With BEEF-vdW, we obtain for a neutral interstitial helium atom in monoclinic Sr4Au5Ge3 (Cm) (36-atom cell, from the pure elements) (remark: doubtful: it includes the strain energy of another functional's geometry) a formation energy of 1.10 eV.
Calculations on a neutral Ca vacancy (site 1 of 3) in Ca5Mg4Al (P4/mmm) (40-atom cell, from the pure elements) with r²SCAN+D3(BJ) (remark: doubtful) yield a formation energy of 1.45 eV.
Calculations on a neutral cesium vacancy in rhombohedral CsGdS2 (R-3m) (28-atom cell, from the pure elements) with r²SCAN yield a formation energy of 3.37 eV.
Calculations on a neutral oxygen vacancy in cubic CaRh3O4 (Pm-3n) (32-atom cell, from the pure elements) with DFT-LDA (remark: doubtful: it includes the strain energy of another functional's geometry) yield a formation energy of 4.52 eV.
With GGA-PBEsol, we obtain for a neutral zinc-on-zirconium antisite defect (next to 3 Sc, 12 Zn and 1 Zr) in trigonal ScZr3Zn8 (P3m1) (36-atom cell, from the pure elements) a formation energy of 0.23 eV.
With HSE, we obtain for a neutral oxygen vacancy (site 1 of 4) in monoclinic Ga2Ti2O7 (P21/c) (44-atom cell, from the pure elements) (remark: doubtful: it includes the strain energy of another functional's geometry) a formation energy of 5.41 eV.
With MACE-MPA-0 (machine-learned potential), we obtain for a neutral scandium-on-copper antisite defect in tetragonal Ba3Sc2Cu2O5S2 (I4/mmm) (28-atom cell, from the pure elements) a formation energy of -1.13 eV.
Calculations on a neutral tin-on-bismuth antisite defect in cubic Ba2SnBiO6 (Fm-3m) (40-atom cell, from the pure elements) with GGA-PBEsol yield a formation energy of -2.03 eV.
With OFR2, we obtain for a neutral C interstitial in Sc3O (P63/mcm) (24-atom cell, Sc-rich) (remark: doubtful: it includes the strain energy of another functional's geometry) a formation energy of -1.53 eV.
With r²SCAN+SOC, we obtain for a neutral Au-on-Pt antisite (site 2 of 2) in Pt4AuZn10 (C2/m) (45-atom cell, from the pure elements) (remark: doubtful: it includes the strain energy of another functional's geometry) a formation energy of 0.62 eV.
Calculations on a neutral arsenic vacancy in rhombohedral Cs4AsI (R-3m) (24-atom cell, from the pure elements) with r²SCAN yield a formation energy of 2.28 eV.
Calculations on a neutral interstitial hydrogen atom in tetragonal Cu9ZnGa2 (P4/mmm) (48-atom cell, from the pure elements) with SevenNet-l3i5 (machine-learned potential) yield a formation energy of 0.31 eV.
Calculations on a neutral Te-on-Cd antisite (site 1 of 2) in Cd4HgZnTe6 (R3) (24-atom cell, from the pure elements) with r²SCAN yield a formation energy of 2.43 eV.
With GGA-PBEsol, we obtain for a neutral interstitial lithium atom in CuPt-ordered InGaSb2 (28-atom cell, from the pure elements) a formation energy of -0.26 eV.
Calculations on a neutral arsenic-on-gallium antisite defect in trigonal GaAl3N2As2 (P3m1) (32-atom cell, from the pure elements) with r²SCAN yield a formation energy of 2.53 eV.
Calculations on a neutral Nb vacancy (site 4 of 4) in Hf2Nb4CN5 (P3m1) (48-atom cell, from the pure elements) with HSE (remark: doubtful: it includes the strain energy of another functional's geometry) yield a formation energy of 2.97 eV.